First-principles data

transition-state theory on r2SCAN+rVV10 gives the reaction Ge (second layer) + Si (top layer) → Ge (top layer) + Si (second layer) (direct exchange between the top two layers; the two bonded atoms swap places directly, with no adatom or vacancy to help) on Si(001)-(2×1)-Cl surface with the in-plane lattice strained +3.0% from its unstrained value (2.51 nm² slab cell) (remark: not checked against measurements) a log10 k (k in s⁻¹) at 400 °C of -13.2, a log10 k (k in s⁻¹) at 600 °C of -7.1, a log10 k (k in s⁻¹) at 800 °C of -3.3 and a log10 k (k in s⁻¹) at 1000 °C of -0.6.

HSE06 on r2SCAN geometries gives a Ga atom (bonded to 5 O; 2.65 Å from the defect) at interstitial H (charge -1; as a hydroxyl; nearest metals In at 2.5 Å, Ga at 2.6 Å, In at 2.8 Å, In at 2.8 Å and Zn at 2.9 Å) in amorphous InGaZnO4 of low density (5.53 g/cm³) (remark: such values missed their lab check; a learned potential made the glass; it may ionize in a larger cell; metals trap two of the electrons, and in HSE06 such forms are almost never as stable as charge +1; the sign means little, as η is near 1) a ⁷¹Ga NMR quadrupolar coupling parameter C_Q of 13.2 MHz.

BEEF-vdW on rev-vdW-DF2 geometries gives an ordered monolayer of the amine C10H6F17N (R-NH2 → RNH2*, R = 1H,1H,2H,2H-perfluorodecyl) on bare monoclinic HfO2(001) (remark: not checked against measurements; a small difference, which magnifies errors; at one density or more, includes a rearrangement of the surface) a ΔE per added molecule (1.90 → 2.53 molecules/nm², ΔE < 0 favorable) of -2.7 eV and a ΔE per added molecule (2.53 → 3.79 molecules/nm², ΔE < 0 favorable) of -1.7 eV.

LAK + Landauer transport predicts that the asymmetric 48.9° grain boundary (1 -4 0)/(-10 -2 7) (Σ51) in bcc Mo (remark: the same calculation in r2SCAN missed its lab check) has a Sharvin-corrected specific resistance of 1.07 fΩ m², a 1 − T̄ for electrons incident from the (1 -4 0) grain (T̄ = mean transmission probability) of 56.5 %, a 1 − T̄ for electrons incident from the (-10 -2 7) grain (T̄ = mean transmission probability) of 54.4 % and a Landauer G/A of 0.5202 ×10¹⁵ S/m².

rev-vdW-DF2 gives the reaction SiH3N(CH3)2* → N(CH3)2* + SiH3* on Si-terminated Mo5Si3(110) (remark: further bonds break past the saddle) a d_TS(N-Si), breaking bond of 2.43 angstrom, an abs(ν_imag) at the TS, rigid slab of 101 cm-1, a net charge on the adsorbate at the saddle point (Bader partitioning) of -0.67 e and a ZPE(TS) − ZPE(reactant state) of 0.01 eV.

r2SCAN + SOC gives LuAlB4 (space group Pbam) (r2SCAN structure, axes c < a < b) an average Fermi velocity of 7.89 ×10⁵ m/s.

ωB97M-V/SMD//B3LYP-D4 gives the first transition state for Si-N bond cleavage in the silicon nitride cluster model Si(OH)3-NH2 by H3PO4 in water (2 further explicit waters, etchant at 1 mol/L, associative path; at this point: Si-O forms) a WBI of the Si–N bond to the leaving group of 0.53, an IAO net charge q(Si) of the central atom of 1.91 e, an IAO charge on the leaving N of -0.78 e and a forming-bond Si–O Wiberg index of 0.09.

scalar-relativistic MP2 predicts that an isolated pair of neutral Ar and Zr atoms (lowest electronic state found, spin-unrestricted) (remark: unlike r2SCAN's) has a number of excess majority-spin electrons at a distance of 0.9 Å of 0.00, a number of excess majority-spin electrons at a distance of 1 Å of 0.00, a number of excess majority-spin electrons at a distance of 1.3 Å of 2, a number of excess majority-spin electrons at a distance of 1.4 Å of 2, a number of excess majority-spin electrons at a distance of 1.5 Å of 2 and a number of excess majority-spin electrons at a distance of 2.2 Å of 2.

PBE0-D3(BJ) gives the gas-phase reaction Cd(OEt)2 → Cd(OH)(OEt) + C2H4 (remark: not checked against measurements) a one-step enthalpic barrier at 298 K of 229.7 kJ mol⁻¹ and a molar entropy of activation for one step at 298 K and 1 bar of 12 J/(mol K).

optB88-vdW//r2SCAN+rVV10 gives GaCl3 adsorbed on a full inhibitor layer of (dimethylamino)trimethylsilane (bound by SiMe3(NMe2) + H* → SiC3H9* + C2H7N; 2.7 per nm²), less one molecule per cell, on OH-terminated amorphous Al2O3 (7.2 OH nm⁻²) (lateral cell area: 1.11 nm²) (remark: not checked against measurements; one patch of a glass that a learned potential made; the slab has a lower form) a non-dissociative adsorption energy (negative if bound) of -2.17 eV.

transition-state theory on r2SCAN+rVV10 gives the reaction Ta(NMe2)5 → C10H29N5Ta* + H* (by C-H scission; Ta(NMe2)5 = pentakis(dimethylamido)tantalum) at a full inhibitor layer of acetylacetone (enol) (bound by Hacac → C5H7O2* + ½ H2; 2.7 per nm²), less one molecule per cell, on clean Cu(111) surface (at a gas pressure of 10 Pa, in a 1.48 nm² simulation cell) (remark: not checked against measurements; an unconfirmed saddle; the inhibitors move aside, over an unknown barrier; with estimated vibrations) an Arrhenius activation energy referenced to the adsorbed state at 250 °C of 0.59 eV, a log10(A / s⁻¹) for the reaction from the adsorbed state at 250 °C of 14.1, a log10 of the forward rate constant from the adsorbed state (s⁻¹) at 250 °C of 8.5 and a log10 γ (γ = reaction probability per collision) at 250 °C of -2.2.

r2SCAN+rVV10 gives wurtzite-structure Ga0.75Sc0.25N with 16.7% of its cation sites occupied by Y (stress-free, Ga28Sc12Y8N48 SQS supercell, one configuration, monodomain) (remark: not checked against measurements) an elastic constant C11 of 245 GPa, an elastic constant C12 of 139 GPa, an elastic constant C13 of 122 GPa, an elastic constant C33 of 188 GPa and an elastic constant C44 of 72 GPa.

r2SCAN+rVV10 predicts that the reaction Hacac → acac* + H* (by O-H scission, with the H going to the surface's N; Hacac = acetylacetone (enol)) on clean TiN(100) surface (lateral cell area: 1.16 nm²) has a product-state length of the newly formed H–N bond of 1.03 angstrom.

HSE06 on r2SCAN+rVV10 geometries gives the 180° domain wall on (21-30) in wurtzite CdSe (an IDB* with a kink every 2½ cells, whose step moves those kinks) (remark: not checked against measurements) a domain wall energy density of 99.4 mJ/m² and an E_a for one-step motion of the whole domain wall, per unit area of 60.4 mJ/m².

r2SCAN with a full core hole predicts that an O atom (neighbours Ga at 1.89 Å (which has 3 O), Zn at 1.98 Å (4 O), Zn at 2.07 Å (4 O), In at 2.27 Å (6 O); 2.43 Å from the defect) at an O vacancy (charge 0; the missing O was bonded to 2 Ga and 1 Zn; nearest metals Ga at 1.4 Å, Ga at 1.4 Å, Zn at 2.1 Å, In at 3.1 Å and Zn at 3.2 Å) in amorphous In-Ga-Zn oxide (In:Ga:Zn = 1:1:2) (remark: such values missed their lab check; a learned potential made the glass) has a ΔE_onset (O K-edge XAS, relative to the same atom without the defect) of 0.46 eV and an O K-edge XAS centroid shift vs. the same atom in the defect-free structure of -0.38 eV.

r2SCAN+rVV10 gives the reaction Ru(EtCp)2 → C14H17Ru* + H* (by C-H scission; Ru(EtCp)2 = bis(ethylcyclopentadienyl)ruthenium) at a full inhibitor layer of trimethoxy(propyl)silane (bound by Si(nPr)(OMe)3 → SiC6H15O3* + ½ H2; 1.9 per nm²), less one molecule per cell, on clean Ru(0001) surface (lateral cell area: 1.57 nm²) (remark: not checked against measurements) a transition-state energy relative to the separated reactants of -1.17 eV, an E_TS − E_IS, with the adsorbed state as initial state (IS) of 0.00 eV, a TS energy on the inhibited surface relative to that on the uninhibited surface, each at its best site of 1.12 eV and a reaction energy from the separated reactants to the adsorbed products of -1.94 eV.

DD-PBE0 predicts that the N_O defect in a-In-Ga-O (In/Ga = 3/1) (O site, d(O–Ga) = 1.84, 1.98 Å and d(O–In) = 2.24, 2.43 Å in the pristine structure) (remark: a learned potential made the glass; not checked against measurements, and a related check on crystals missed; a single hole may be bound too weakly; one site in one model) has an E_CBM - E(0/+1) of 0.33 eV, an E_CBM - E(-1/0) of 0.86 eV, an E(0/+1) - E_VBM of 2.68 eV and an E(-1/0) - E_VBM of 2.15 eV.

ωB97M-V/SMD//B3LYP-D4 gives the first transition state in the aqueous cleavage of the Si-O bond of SiF3-OAs(OH)2 (a cluster model of arsenic-doped oxide) by water (3 further explicit waters, in pure water, associative path; at this point: Si-O forms) a WBI of the Si–O bond to the leaving group of 0.80, an IAO net charge q(Si) of the central atom of 2.05 e, an IAO charge on the leaving O of -0.97 e and a forming-bond Si–O Wiberg index of 0.22.

ωB97M-V/SMD//B3LYP-D4 predicts that the aqueous cleavage of the Si-O bond of Si(OH)2-O in the ring Si(OH)2O(Si(OH)2O)3 (a cluster model of SiO2) by HF2⁻ (associative alternative to the lowest reaction path identified, at 1 M etchant with 3 more explicit waters) (remark: this method missed its lab check) has a Gibbs free energy barrier at 25 °C (largest rise from the reactants or any preceding minimum) of 54.3 kJ mol⁻¹.

rev-vdW-DF2 on r2SCAN+rVV10 geometries gives the reaction Si-CH3 + H2O → Si-OH + CH4 of one molecule with one Si-CH3 bond in amorphous organosilicate dielectric (SiCOH) containing one -CH3 group per silicon atom (simulated as Si22C22O33H66) (single site chosen for a low-energy transition state: bond length 1.85 Å, Si under attack with 2 O and 2 C neighbors, departing C with 3 H and 1 Si neighbors and angles to the bond of 111°, 111° and 113°) (remark: the same calculation in r2SCAN+rVV10 missed its lab check on reaction energies; the glass is a bond-switching model) a reaction energy E_rxn (w.r.t. the isolated molecule and bare glass, by-product outgassed, negative if downhill) of -1.08 eV.

HSE06-D3(BJ)//r2SCAN+rVV10 gives the reaction O-H* + MoCp2H2 → O-MoH(C5H5)2* + H2 (MoCp2H2 = bis(cyclopentadienyl)dihydridomolybdenum) on OH-terminated amorphous TiO2 (4.1 OH nm⁻²) (lateral cell area: 1.46 nm²) (remark: r2SCAN+rVV10 missed its lab check on barriers; its electronic state is in doubt; one patch of a glass that a learned potential made) an E_TS − E_IS, with the adsorbed state as initial state (IS) of 1.50 eV and a transition-state energy relative to the separated reactants of -0.09 eV.

HSE06+rVV10 on r2SCAN+rVV10 geometries predicts that one gold atom on free-standing monolayer 1H-WS2 with a vacancy of one tungsten and three of its sulfur neighbours (cut from the upper face) (remark: the same calculation in r2SCAN+rVV10 missed its lab check) has a maximum binding energy over all sites, relative to the free atom (positive = bound) of 3.32 eV, an energy at the penetration transition state, referenced to the free atom of -2.68 eV, a relative energy of the deepest site (zero: adatom on pristine sheet) of -2.59 eV and an energy of the penetration transition state referenced to the adatom on the pristine sheet of -1.95 eV.

r2SCAN+rVV10//rev-vdW-DF2 predicts that the surface reaction SiBr* + H* → HBr* + Si* on the Si-terminated tetragonal WSi2(112) surface (remark: not checked against measurements) has a reaction energy relative to isolated adsorbed species, without coadsorbate interactions of 1.56 eV.

ωB97M(2)//PBE0-D3(BJ) gives the gas-phase reaction BEt3 + NH3 → BEt2(NH2) + C2H6 (remark: not checked against measurements) a reaction enthalpy at 298 K of -128.8 kJ mol⁻¹.